Calculated properties

Within DFT-PBEsol, Co3Pd5 (space group P4/mmm) is found to have a D(E) averaged from about 0.2 eV below to about 0.2 eV above EF of 1.048 states/eV per atom, a spin polarization around the Fermi energy of -69.78 %, a maximum local spin moment of 1.968 μB, a MAE (positive for easy axis) of -0.063 meV/atom, a magnetocrystalline anisotropy energy density (positive for an easy axis) of -0.766 MJ/m³ and an atomic orbital magnetic moment (most magnetic element) of 0.100 μB.